First-principles data

A Ru-on-Co substitution (RuCo) (next to 10 Co and 2 Nb) in NbCo5 in C2/c (site fraction 1/30) was studied in r2SCAN (remark: doubtful), where its energy of substitution equals 0.0 eV. The (110) surface of NiSbAs in Pmn21 (8.9 Å film) was studied in r2SCAN, where its γ_surf equals 0.6 J/m^2. The (10-10) surface of AgCuAl3 in P-3m1 (11.0 Å film) was studied in r2SCAN, where its ⟨d_NN⟩ equals 2.501 angstrom, its film thickness (nucleus to nucleus) equals 9.805 angstrom and its separation of the closest pair of atoms equals 2.436 angstrom. The (001) surface of CoTeO3 in Pnma (10.5 Å film) was studied in HSE06 (remark: not the ground state), where its E_vac − E_VBM equals 6.5 eV. A Zr-on-Nb substitution (ZrNb) (site 2 of 2) in Nb2MoO8 in P1 (site fraction 1/6) was studied in PBEsol, where its energy of substitution equals 0.3 eV. A sheet of Hf2ZrTiSe8 in P2/m (2 layers) was studied in r2SCAN+D3(BJ), where its E_vac − E_VBM equals 5.7 eV. Within r2SCAN, a (110)-oriented brannerite UTi2O6 surface (10.3 Å thin film) is found to have an E_vac − E_VBM of 4.6 eV. a (100)-oriented ScAlGe surface in C2/m (12.3 Å thin film) was studied in PBEsol, where its near-Fermi-level density of states (DOS, window half-width ≈ 0.2 eV) equals 0.591 states/eV per atom. Within r2SCAN+rVV10, a Fe-on-Sn substitution (FeSn) (next to 5 As and 1 S) in Sn4As3S in Cmmm (site fraction 1/16) is found to have a near-Fermi-level density of states (DOS, window half-width ≈ 0.4 eV) of 0.377 states/eV per atom, a spin polarisation near the Fermi level of -3.46 %, a net spin magnetic moment per cell of 3.108 Bohr magnetons and a largest single-site spin moment (m_max) of 3.256 Bohr magnetons. ScNi2Ge2 in I4/mmm was studied in PBEsol (remark: without LO-TO splitting), where its highest Γ-point phonon frequency equals 286 1/cm. A La-on-Sr substitution (LaSr) in SrIrZn2 in R3m (site fraction 1/8) was studied in vdW-DF-C09 (remark: doubtful: it includes the strain energy of another functional's geometry), where its energy of substitution equals -0.5 eV. A Pb-on-vanadium substitution (Pb(V)) in alpha-Zn3V2O8 (site fraction 1/4) was studied in LDA+U (remark: doubtful), where its net spin magnetic moment per cell equals 0.002 Bohr magnetons and its largest single-site spin moment (m_max) equals 0.001 Bohr magnetons. Zn substituting for Sn (next to 6 In and 6 Sn) in In7Sn5 in Pmm2 (1 in 15) was studied in PBEsol, where its near-Fermi-level density of states (DOS, window half-width ≈ 0.4 eV) equals 0.456 states/eV per atom. A Mo-on-Fe substitution (MoFe) (site 1 of 4) in Fe13Ge3 in Pm-3m (site fraction 1/26) was studied in GAM, where its near-Fermi-level density of states (DOS, window half-width ≈ 0.4 eV) equals 0.769 states/eV per atom, its spin polarisation near the Fermi level equals -41.82 %, its net spin magnetic moment per cell equals 58.89 Bohr magnetons and its largest single-site spin moment (m_max) equals 2.757 Bohr magnetons. Within HSE06, a (10-10)-oriented TaMnGe surface in P-62m (16.7 Å thin film) is found to have a near-Fermi-level density of states (DOS, window half-width ≈ 0.2 eV) of 0.278 states/eV per atom, a spin polarisation near the Fermi level of 24.75 % and a largest single-site spin moment (m_max) of 3.844 Bohr magnetons. Within vdW-DF3-opt1, a Se-on-N substitution (SeN) in Ge2N2O in Cmc21 (site fraction 1/16) is found to have a theoretical widest DOS gap near the Fermi level E_F of 2.073 eV and a theoretical electronic gap between occupied and empty levels of 0.000 eV. Within PET-OMat-S (machine-learned potential), La2RuZn4 in P4/nmm is found to have a softest optical mode frequency at q = 0 (negative if unstable) of 61.04 1/cm. Within PBEsol, HfZrCoNi in Amm2 is found to have a K_0 of 161 GPa. Within r2SCAN, a neutral missing O atom (Va(O)) (site 3 of 3) in Hf3VO8 in C2/m (36-atom supercell, elemental reference states) is found to have a defect formation enthalpy ΔH_f of 4.7 eV. A Zn-on-Co substitution (ZnCo) in Co4PdSe8 in I-4m2 (site fraction 1/8) was studied in OFR2 (remark: doubtful: it includes the strain energy of another functional's geometry), where its energy of substitution equals 0.7 eV. A Fe-on-Pt substitution (FePt) in BaPtZnIn in R3m (site fraction 1/8) was studied in r2SCAN+rVV10 (remark: doubtful: it includes the strain energy of another functional's geometry), where its energy of substitution equals 2.6 eV. a (110)-oriented ZrPbO4 surface in I41md (12.3 Å thin film) was studied in PBEsol, where its E_vac − E_VBM equals 7.6 eV. Within WC, a (11-20)-oriented MgCu2Se2 surface in R-3m (15.7 Å thin film) (remark: doubtful: it includes the strain energy of another functional's geometry) is found to have a γ_surf of 0.5 J/m^2. Within r2SCAN, neutral antisite Al on the Ga sublattice (AlGa) (site 2 of 4) in Ga4Al4P7As in P1 (32-atom simulation cell) is found to have a mean outward relaxation of the nearest neighbours around the defect of 0.002 angstrom and a maximum displacement of a host atom from its unrelaxed position of 0.005 angstrom. Sr4Pd4Au4As4BiSb3 in I4mm was studied in r2SCAN+SOC (remark: doubtful: it includes the strain energy of another functional's geometry), where its enthalpy of mixing ΔH_mix from the P4/nmm end members SrPdAuAsSb and SrPdAuAsBi equals -3.572 meV atom⁻¹. a (010)-oriented AgHgSI surface in P212121 (3.8 Å thin film) was studied in HSEsol, where its theoretical bandgap energy equals 3.1 eV. A Sc-on-In substitution (ScIn) in Bi2Te3-type In2Te3 in R-3m (site fraction 1/14) was studied in HSE06 (remark: doubtful: it includes the strain energy of another functional's geometry), where its energy of substitution equals -2.5 eV. Within r2SCAN+D3(BJ), a Cl-on-Se substitution (ClSe) (next to 1 Ge and 1 Sb) in GeSb3Se6 in P1 (site fraction 1/18) (remark: doubtful: the cells may differ in a second way, such as a distortion that only some of them made, so their differences needn't come from the stated change) is found to have a near-Fermi-level density of states (DOS, window half-width ≈ 0.4 eV) of 0.402 states/eV per atom. A neutral native Pt interstitial (Pt(i)) in CaLa2Pt2 in P4/mbm (30-atom simulation cell) was studied in HSE06, where its near-Fermi-level density of states (DOS, window half-width ≈ 0.4 eV) equals 0.603 states/eV per atom. Within PBEsol, Nb substituting for Ta in TaMnIr2 in P4/mmm (1 in 8) is found to have a lattice parameter a of 3.871 angstrom, a c lattice constant of 3.767 angstrom, an average distance from the dopant site to its 12 nearest neighbors of 2.711 angstrom and a per-atom volume change ΔV/V_0 of -0.012 %. Within r2SCAN+rVV10, W2Pt3Pd in Pmm2 is found to have a near-Fermi-level density of states (DOS, window half-width ≈ 0.2 eV) of 0.543 states/eV per atom. Within PBEsol, a (110)-oriented InAlBi2 surface in I-42d (7.0 Å thin film) is found to have a γ_surf of 0.4 J/m^2.